According to PET-MAD-S 1.6 (machine-learned potential), CuAu-ordered Ga2AsP has a cell volume per atom of 21.5 Å³ per atom.

In the lab, bulk Sn (I41/amd) shows a band gap of 0 eV (a metal, no gap). At the revPBE level, the (100) face of β-tin (5.9 Å film) shows a calculated bandgap of 0.00 eV.

According to HSE06, the (11-20) face of Pb4CdSTe4 (R3m) (6.6 Å film) has an EA of 4.11 eV.

According to PET-OMat-S+D3(BJ) (machine-learned potential), the (11-20) face of wurtzite gallium antimonide (4.3 Å film) has a γ_surf of 0.57 J/m2.

When bulk MgSe (zinc blende, F-43m) is measured, the band gap is 4.05 eV (300 K). According to HSE06@PBE, the (11-20) face of wurtzite magnesium selenide (P63mc) (8.4 Å film) has a calculated bandgap of 3.79 eV.

At the MACE-MPA-0 (machine-learned potential) level, the (100) face of Si3C2Ge (I-4m2) (8.2 Å film) shows a γ_surf of 1.50 J/m2.

According to PBE+D3(BJ), Cl replacing Se (ClSe) (site 1 of 4) in In3GaSe4 (P3m1) (1 in 16) has an a-axis lattice constant of 3.965 Å, a unit cell dimension c of 16.66 Å, an average nearest-neighbor distance at the 3-coordinate dopant site of 2.741 Å and a volumetric strain based on volume per atom of -0.094 %.

At the PBE level, K2Na2SiGeAs4 (C2) shows an a-axis lattice constant of 9.367 Å, a lattice constant b of 12.93 Å, a unit cell dimension c of 6.538 Å, a density of 3.046 g/cm^3, an avg. NN distance rNN of 2.755 Å and an average distance from Ge to its 4 nearest neighbors of 2.485 Å.